amorphous Si4O5N2, reaction Si-N + NH3 → Si-NH2 + H-N of one molecule with one Si-N bond, at one 1.71 Å bond picked as typical, with the attacked Si bonded to 1 O and 3 N, and the leaving N to 3 Si at angles of 113° and 119° to the bond, at the transition state
functional: r2SCAN+rVV10
remark: a learned potential made the glass; the attacked bond doesn't fully break
imaginary frequency ν‡ with the rest of the glass network frozen: 1117 cm^-1
leaving-group distance d(Si–N_lg) at the attacked Si: 1.90 Å
separation between the Si under attack and the incoming molecule's N: 1.86 Å
distance d(N–H) between the molecule's N and the H being transferred: 1.46 Å
distance between the leaving N and the transferred H: 1.20 Å

low-density amorphous InGaZnO₄ (5.24 g/cm³), O atom (bonded to 1 In, 1 Ga and 1 Zn; 3.20 Å from the defect) at an O vacancy (charge +2; the missing O was bonded to 1 In, 1 Ga and 1 Zn; nearest metals In at 2.5 Å, Zn at 2.7 Å, Ga at 2.8 Å, Zn at 3.0 Å and In at 3.1 Å)
functional: HSE06 on r2SCAN geometries
remark: such values missed their lab check; a learned potential made the glass
¹⁷O quadrupolar coupling constant C_Q: 5.58 MHz

delta-tantalum(III) nitride, after r2SCAN structural relaxation
functional: r2SCAN + Boltzmann transport with a constant mean free path
remark: this method missed its lab check; the lattice has imaginary phonons at 295 K in one or more functionals
apparent Hall density at T = 295 K based on the magnitude of the average R_H: 13.7 ×10²² cm⁻³
μ_H(295 K) per nm of mean free path: 0.986 cm2/V·s

quartz (silicon(IV) oxide) (space group P3₂21), Au interstitial, N↑ − N↓ equivalent to 0 μB at q = +1 and 1 μB at q = 0
functional: r²SCAN
remark: one charge is never the lowest (negative U); the carrier changes its orbital on the way; from an extrapolated curve; such barriers missed their lab check, and real ones can be far lower
classical electron capture barrier at charge +1 from the configuration coordinate diagram: 0.04 eV

GaN (gallium mononitride) (space group P6₃mc), hexagonal wurtzite, hydrostatic pressure held at 8 GPa, stretched along [21̄1̄0], other stresses kept at their hydrostatic values, stress and strain zeroed after pressurization
functional: r²SCAN
H(ε = 1%) − H(ε = 0) in tension: 1.0 meV/atom
H(ε = 2.5%) − H(ε = 0) in tension: 6.3 meV/atom
H(ε = 5%) − H(ε = 0) in tension: 24.3 meV/atom
H(ε = 7.5%) − H(ε = 0) in tension: 52.8 meV/atom
H(ε = 10%) − H(ε = 0) in tension: 90.0 meV/atom
H(ε = 12.5%) − H(ε = 0) in tension: 134.4 meV/atom

MoSi₂(101̄1) surface reaction Si₃H₈* → SiH₃SiH₂SiH₂* + H* (hexagonal crystal structure, Si-terminated slab)
functional: r2SCAN+rVV10//rev-vdW-DF2
remark: not checked against measurements; a bond is so stretched that an adsorbate may be little more than its pieces
ΔE of reaction with adsorbates at infinite separation: -1.50 eV

Co(CO)₄(a) → Co(CO)₃(a) + CO(a), CoAl(110), Al/Co termination
functional: RPBE//rev-vdW-DF2
remark: this method puts whole depositions too far uphill
ΔE of reaction with adsorbates at infinite separation: -0.92 eV

non-crystalline HfO₂ with 6.7 surface OH groups per square nanometer, reaction O-H* + HfCp2Cl2 → O-Hf(C5H5)Cl2* + CpH (HfCp2Cl2 = dichlorobis(cyclopentadienyl)hafnium) at a full inhibitor layer of aniline (bound by aniline + OH* → C6H6N* + H2O; 4.2 per nm²), 1.19 nm² supercell, gas pressure 10 Pa
functional: transition-state theory on ωB97M-V//r2SCAN+rVV10
remark: not checked against measurements; from a constrained structure, not a true saddle; one patch of a glass that a learned potential made; the final products' energy is unknown; with estimated vibrations
log10(r_net / s⁻¹) per site at 150 °C, competing reactions neglected: -59.4
log10(r_net / s⁻¹) per site at 250 °C, competing reactions neglected: -48.5
log10(r_net / s⁻¹) per site at 350 °C, competing reactions neglected: -41.1

initially bare Ru(0001), after adsorbing 4.0 Cl per nm², reaction 1/2 Cl2(g) → Cl(surface), 0.76 nm² cell
functional: rev-vdW-DF2//r2SCAN+rVV10
remark: r2SCAN+rVV10 missed its lab check
mean reaction energy between zero coverage and this coverage: -2.55 eV
mean differential reaction energy over the coverage step from 1.3 per nm² to this coverage: -2.56 eV

non-crystalline Al₂O₃ with 7.2 surface OH groups per square nanometer, inhibitor layer of ethanethiol (bound by EtSH + OH* → C2H5S* + H2O), cell footprint 1.11 nm²
functional: HSE06-D3(BJ)//r2SCAN+rVV10
remark: r2SCAN+rVV10 missed its lab check on layers' densities and losses; one patch of a glass that a learned potential made; the slab has a lower form
reaction energy per molecule for raising the grafting density from 0 to 0.9 nm⁻²: 0.04 eV
reaction energy per molecule for raising the grafting density from 0.9 to 1.8 nm⁻²: -0.02 eV
reaction energy per molecule for raising the grafting density from 1.8 to 2.7 nm⁻²: -0.16 eV
reaction energy per molecule for raising the grafting density from 2.7 to 3.6 nm⁻²: 0.07 eV

amorphous indium gallium zinc oxide with an atomic ratio of In:Ga:Zn = 1:4:1, In atom (bonded to 5 O; 3.18 Å from the defect) at interstitial H (charge -1; as H on metal; nearest metals Ga at 1.6 Å, Ga at 2.9 Å, Ga at 3.1 Å, In at 3.2 Å and In at 3.2 Å)
functional: r²SCAN
remark: such values missed their lab check, which had only other elements; a learned potential made the glass; usually not the lowest form at this charge; includes a lasting rearrangement of the glass
¹¹⁵In nuclear quadrupole coupling constant (C_Q): -147 MHz
electric field gradient asymmetry parameter: 0.66

YHg intermetallic (space group Pm3̄m)
functional: r2SCAN + Boltzmann transport with electron-phonon scattering
remark: this method missed its lab check
electron-phonon resistivity ρ_e-ph at T = 295 K: 33.6 micro-ohm cm
electron mean free path λ at 295 K, from the ρλ product and the phonon-limited resistivity: 3.76 nm